* beta-Si$_3$N$_4$ [P6$_3$/m], oxygen–boron complex (O$_{\mathrm{i}}$–B$_{\mathrm{Si}}$), charge -1, atom: B with 4 N at 1.57 to 1.65 Å, part of the defect: PBEsol ΔSCF on r²SCAN geometries (remark: such values missed their lab check, which had only other elements) ΔE$_B$(B 1s) relative to B_Si (q = -1) 0.01 eV
* reactant complex of the gas-phase ligand exchange Cu(acac)2 + SiH2Cl2 → Cu(acac)Cl + SiH2ClOC(CH3)(CHC(CH3)(O)), doublet; acac: acetylacetonate: r²SCAN-D4//ωB97X-D3(BJ) (remark: not checked against measurements) 298 K enthalpy referenced to the isolated reactants -23.7 kJ/mol
* B-substituted wurtzite Ga$_{0.75}$Sc$_{0.25}$N (4.17% cation-site substitution), σ = 0, Ga$_{34}$Sc$_{12}$B$_2$N$_{48}$ SQS (one configuration), homogeneous P reversal, wurtzite → h-BN-like → inverted wurtzite: r²SCAN+rVV10 (remark: not checked against measurements) transition-state energy for polarization switching, relative to the initial polar state 252.6 meV per formula unit, energy of the switched state referenced to the as-built state, dopants staying on the same sites -0.3 meV per formula unit
* Nb(CH$_3$)Cl$_2$* on Si-terminated NbSi$_2$(10-12): rev-vdW-DF2 (remark: the surface itself rearranges) q$_{Bader}$(ads) -0.23 e, ΔΦ upon adsorption (1 adsorbate per 1.53 nm²) 0.15 eV, top harmonic vibrational frequency of the adsorbed species 3022 cm⁻¹
* reaction Ti(Cp)* + H* → Ti* + CpH* on Si-terminated C54-TiSi2(111): harmonic transition-state theory on RPBE//rev-vdW-DF2 (remark: only an estimate, as no saddle converged) 200 °C forward rate constant per site at unit coverages, log10(k/s⁻¹) -11.4, 300 °C forward rate constant per site at unit coverages, log10(k/s⁻¹) -7.2, 400 °C forward rate constant per site at unit coverages, log10(k/s⁻¹) -4.3, log10 of the backward rate constant in site⁻¹ s⁻¹ at 300 °C and unit coverages 13.1
* Σ3 [1-10] (55-4)_1/(-1-18)_2 asymmetric tilt boundary in a bcc Mo bicrystal: DFT-r2SCAN (remark: not checked against measurements) work of separation into two free surfaces 5.49 J/m2
* transition state in the aqueous cleavage of the Si-H bond of SiH(SiH3)2-H (a cluster model of silicon) by water, 2 further explicit waters, in pure water, direct path with no adduct; at this point: Si-O forms, Si-H breaks and 3 H transfers: ωB97M-V/SMD//B3LYP-D4 bond order (Wiberg) of the Si–H linkage to the departing fragment 0.43, charge of the central Si in Knizia's intrinsic atomic orbital scheme 0.58 e, IAO atomic charge on the departing H atom -0.31 e, Wiberg bond index of the forming Si–O bond 0.61
* Ge, oxygen–fluorine complex (O$_{\mathrm{i}}$–F$_{\mathrm{i}}$), at the measured lattice, charge +1, atom: Ge with 1 O at 1.78 Å, 1 F at 1.88 Å and 2 Ge at 2.41 Å, 1.8 Å from the defect: r²SCAN ΔSCF (remark: such values missed their lab check; one k-point can split like atoms by about 0.3 eV) initial-state term of ΔE$_B$(Ge 2p) (defective minus perfect crystal) 0.83 eV, final-state relaxation contribution to the Ge 2p BE shift from the perfect-lattice value 0.48 eV
* cubic RuAl [Pm-3m], Cu on Ru's site at the antiphase boundary on (110), 1/2[1-11] shift, after a sideways translation away from the ideal geometry: DFT-r2SCAN (remark: not checked against measurements) segregation energy at the site closest to the fault plane (negative = bound) 0.496 eV, E$_{seg}$ at the most stable site near the fault, negative for binding -0.016 eV
* charge-compensated Mg-doped tetragonal Hf$_{0.5}$Zr$_{0.5}$O$_2$ (P42/nmc) with Mg on 3.12% of cation sites and vacancies on 1.56% of O sites, 0% biaxial strain relative to the polar phase's (001) plane, lowest-energy orientation for this phase, one Zr$_{16}$Hf$_{15}$MgO$_{63}$ SQS cell: DFT-r2SCAN (remark: not checked against measurements) min(a$_{pc}$, b$_{pc}$, c$_{pc}$) 5.049 Å, median of the three pseudocubic lattice parameters 5.081 Å, longest pseudocubic lattice constant 5.258 Å
* an intermediate of the gas-phase ligand exchange RhCl3 + BH3 → RhHCl2 + BH2Cl, singlet, with both the old and the new bonds: ωB97X-D3(BJ) (remark: a ground state's spin is unsure) S$_{rel}$ (298 K, 1 bar, separated reactants as zero) -155.9 J/(mol K)
* GaN, phosphorus incorporated on the gallium sublattice (P$_{\mathrm{Ga}}$): HSE06 + a hydrogenic model with r²SCAN's band mass (remark: the host's gap may be too narrow) charge-state transition level (2+/+) referenced to the VBM 3.10 eV, charge-state transition level (2+/+) under the CBM 0.11 eV, charge-state transition level (+/0) referenced to the VBM 3.19 eV, charge-state transition level (+/0) under the CBM 0.03 eV
* α-quartz SiO$_2$ [P3$_2$21], hydrogen–boron complex (H$_{\mathrm{i}}$–B$_{\mathrm{Si}}$), charge 0, C1 symmetry, local vibrational mode: the 3rd highest of 7: DFT-r2SCAN (remark: its lab check passed, but had no case like this) harmonic vibrational frequency 1326 cm⁻¹, harmonic vibrational frequency with the defect's ¹¹B replaced by ¹⁰B 1360 cm⁻¹
* orthorhombic RuB$_2$, r2SCAN-relaxed structure, a < c < b: DFT-PBEsol ⟨v$_F$⟩ 5.03 ×10⁵ m/s
* Hf-substituted perovskite SrTiO$_3$ (7 Hf on Ti sites per 8 formula units), single SQS realization in space group P-1, no external stress, a ≤ b ≤ c in the pseudocubic frame: DFT (LDA) (remark: not checked against measurements) a-axis lattice constant 4.010 Å, lattice parameter b 4.016 Å, length of lattice vector c 4.020 Å, cell volume divided by the number of formula units 64.73 Å³, average bond angle at anions shared by neighboring octahedra 157.0 deg, max. cell-angle deviation from 90° 0.3 deg
* monoclinic HfO$_2$ (P21/c), coherent with the (011) plane of the polar phase at +1% biaxial strain, in its own most stable orientation: r²SCAN+rVV10 crystal density 10.263 g/cc, effective infrared-active mode frequency 329 cm⁻¹